Simulation summary

compound, space group, system, method, remark, net spin on all the Au atoms [electrons], net spin on all the Bi atoms [electrons], net spin on all the Si atoms [electrons]
diamond cubic Si, Fd-3m, "Au on Si's site next to Bi on Si's site, charge +1, spin 3/2, about C3v symmetry", HSE06, the ground state is unsure, 0.47, 0.22, 2.31